Computed values

V3C4 (Immm, No. 71) by MS-PBEl => volume 8.1 Å³ per atom
Sc9Hf2Zr (Immm, No. 71) by HSE06 => volume 24.4 Å³ per atom
PdAuAgSn (I-4m2) by optPBE-vdW => volume 18.7 Å³ per atom
In2MnZnF6 (Fm-3m, No. 225) by HSE06 => volume 14.9 Å³ per atom